Task: estimate the r2SCAN result for Zr₂PdZn (P4/mmm, #123).
Answer: mean Bader basin volume (Zr) 15.7 Å³, mean Bader basin volume (Pd) 23.5 Å³ and mean Bader basin volume (Zn) 19.1 Å³

Task: estimate the r2SCAN+rVV10 result for C18H16N4Pt (C2/c).
Answer: nearest neighbours (H–C) 1.08 Å, nearest neighbours (N–C) 1.16 Å, nearest neighbours (C–C) 1.36 Å and nearest neighbours (Pt–C) 1.99 Å

Task: estimate the r2SCAN result for Ta3Al2N (P4132).
Answer: electrons per atom (filled shells, Ta 5d) 3.9, band centre from the Fermi level (filled shells, Ta 5d) -3.05 eV, electrons per atom (filled shells, Al 3p) 2.3, band centre from the Fermi level (filled shells, Al 3p) -3.97 eV, electrons per atom (filled shells, N 2p) 4.1 and band centre from the Fermi level (filled shells, N 2p) -6.25 eV

Q: What does r2SCAN give for Sr₂ZnIn₂ (Amm2, #38)?
A: The width of hyperbolic range is 0.00 eV and the mean interband ε2 from 800 to 2500 nm is 29.